Computed values

a-InGaZnO4 cooled at a rate of 3 × 10¹² K/s, Zn atom (neighbours O at 1.91, 2.06 and 2.18 Å; H at 1.66 Å; nearest metal Zn at 2.74 Å; 1.61 Å from the defect) at an O vacancy holding one H (charge +1; as H on metal; the missing O was bonded to 2 Ga and 2 Zn; nearest metals Zn at 1.6 Å, Zn at 2.2 Å, Ga at 2.3 Å, Ga at 2.6 Å and Ga at 3.5 Å); LAK on r2SCAN geometries (remark: such values missed their lab check; a learned potential made the glass); electric quadrupole interaction constant C_Q(⁶⁷Zn): -29.4 MHz; quadrupole asymmetry parameter η: 0.69